Calculated properties

Compound & Symmetry & Case & Method & Volume [Å^3/atom] \\
\hline
ordered Cd$_{0.25}$Zn$_{0.75}$Se & Pmm2 & +2.4% biaxial strain in the (100) plane & SevenNet-0 (machine-learned potential) & 26 \\
AlGaCO & R3m & - & MACE-MPA-0 (machine-learned potential) & 12 \\
HfZr$_{2}$TiO$_{8}$ & Cm & -3.6% uniaxial strain along [100] & SevenNet-0 (machine-learned potential) & 14 \\
MgCd$_{2}$PAs & P3m1 & +3.6% uniaxial strain along [11-20] & PBE+D3(BJ) & 21 \\